Calculated properties

compound, space group, case, method, remark, result
gas-phase reaction [Cu(NEtMe)]2 → 2 Cu(NEtMe), -, -, a collision-limit estimate on PBE0-D3(BJ), not checked against measurements, "maximum possible log10 k∞ at 200 °C, k∞ in s⁻¹ -6.5; maximum possible log10 k∞ at 300 °C, k∞ in s⁻¹ -1.8; maximum possible log10 k∞ at 400 °C, k∞ in s⁻¹ 1.5"
"dangling bond on a silicon atom with two Si and one O nearest neighbors, in the vicinity of the SiO2/Si(001) interface", -, "1.2 Å into the Si from interface 1, total charge 0, reaction: Si• + HF → Si-F + H", r²SCAN + transition-state theory with a kT/h prefactor, "one path at one site in one model; the released atom ends up bonded, not free; more than one step, with one saddle converged; not checked against measurements", "decadic logarithm of the forward rate constant in 1/s, corrected for zero-point energy, at 125 °C 4.5; decadic logarithm of the forward rate constant in 1/s, corrected for zero-point energy, at 400 °C 8.2; log10(k_reverse [s⁻¹]) at 125 °C, incl. ZPE -10.3; log10(k_reverse [s⁻¹]) at 400 °C, incl. ZPE -0.6"
bixbyite In2O3, Ia-3, "Ca on In's site, C2-symmetric In site, charge -1, no free-carrier scattering, 1e20 defects/cm³", PBEsol (partly with r²SCAN force constants) + T-matrix and Boltzmann transport, the same calculation in r2SCAN missed its lab check on dopants that give free carriers; the defect's scattering is probably a little low, mean defect-induced phonon scattering rate at 0.5 THz 0.012 ns⁻¹; mean defect-induced phonon scattering rate at 1 THz 0.16 ns⁻¹; mean defect-induced phonon scattering rate at 1.5 THz 0.74 ns⁻¹; mean defect-induced phonon scattering rate at 2 THz 2.3 ns⁻¹; mean defect-induced phonon scattering rate at 3 THz 8.5 ns⁻¹; mean defect-induced phonon scattering rate at 4 THz 31 ns⁻¹
amorphous TiO2 with 4.1×10¹⁴ OH/cm², -, "reaction [C5H7O2]* + MoO2Cl2 → Cl* + [C5H7O2]MoO2Cl* at a full inhibitor layer of acetylacetone (enol) (bound by Hacac + OH* → C5H7O2* + H2O; 2.0 per nm²), less one molecule per cell,, surface cell area 1.46 nm², p = 10 Pa", transition-state theory on rev-vdW-DF2//r²SCAN+rVV10, "not checked against measurements; one patch of a glass that a learned potential made; the product can fall back, so it assumes a further step that takes 1 s; with estimated vibrations", "log₁₀ of the net reaction rate per surface site (s⁻¹) at 250 °C, side reactions ignored -7.3; log₁₀ of the net reaction rate per surface site (s⁻¹) at 400 °C, side reactions ignored -8.6; log₁₀ of the net reaction rate per surface site (s⁻¹) at 550 °C, side reactions ignored -9.5"
O3 adsorbed on bare InP(110), -, "coverage 0.68 per nm², reacted: split into 3 × O (on In and P), 2 O-O bonds opened", ωB97M-V//r²SCAN+rVV10, the same calculation in r2SCAN+rVV10 missed its lab check; other products may be lower, E_ads for reactive adsorption from the gas phase (negative if exothermic) -10.48 eV
an extra Mg atom in amorphous SiO2 with one OH group to six Si, -, "charge +1, Fermi level at mid-gap, mean over cells' lowest sites", HSE06 on r²SCAN geometries, not checked against measurements; the glass is a bond-switching model, dissolution energy with respect to a free Mg atom -1.52 eV
clean Ru(0001) surface, -, "O atom (bonded to C, and to Ru of the surface; one of 2 alike) of intact adsorbed CO2, 0.99 nm⁻² coverage", PBEsol ΔSCF on r²SCAN+rVV10 geometries, not checked against measurements, "chemical shift of the oxygen 1s binding energy relative to oxygen bonded to carbon in CO2 vapour, corrected by adding the work function of the adsorbate-free surface -5.81 eV"
AlCl3 adsorbed on bare monoclinic HfO2(001), -, "coverage 0.95 per nm², intact", r²SCAN+rVV10, "not checked against measurements; counts from the monomer, though the vapour can be largely dimers; the surface is metastable, as it has a lower form; at best metastable, as a reacted form is lower in r2SCAN+rVV10", adsorption energy (negative if bound) -3.65 eV
Hf0.5Zr0.5O2 in the polar orthorhombic Pca2_1 structure with W replacing 6.25% of the cations and 3.12% of the cation sites left empty for charge compensation, -, "fully relaxed, one Zr15Hf14W2O64 SQS, uniform switching through the tetragonal P4_2/nmc structure", DFT-r2SCAN, the same calculation in r2SCAN+rVV10 missed its lab check; the tetragonal structure is distorted; real films switch at far lower fields, intrinsic Ec from the steepest slope of the path (forward) 9.3 MV/cm; intrinsic Ec from the steepest slope of the path (backward) 10.1 MV/cm
"Mo(110), with half a layer of O in threefold hollows (2×1)", -, "F atom (in F3Si; bonded to Si; one of 3 alike) of reacted SiF4 (split into F3Si (on O) and F (on Mo)), coverage 0.89 per nm²", PBEsol ΔSCF on r²SCAN+rVV10 geometries, not checked against measurements; other products may be lower, "chemical shift of the fluorine 1s binding energy relative to fluorine bonded to silicon in SiF4 vapour, corrected by adding the work function of the adsorbate-free surface -2.25 eV"
Si (silicon), -, "pair made of substitutional carbon and substitutional zinc (CSi–ZnSi), charge -2, C3v symmetry, local vibrational mode: the only one, 2-fold degenerate", DFT-r2SCAN, -, "ω_harm 683 1/cm; harmonic vibrational frequency (64-site supercell, single k-point) 675 1/cm; vibrational frequency in the harmonic approximation with the defect's C labelled as ¹³C rather than ¹²C 662 1/cm"
gas-phase dissociation nPrCOOH → CH3CH2CH2CO2 + H, -, parent molecule: butyric acid, r²SCAN-D4//ωB97X-D3(BJ), not checked against measurements, BDE at 0 K 4.26 eV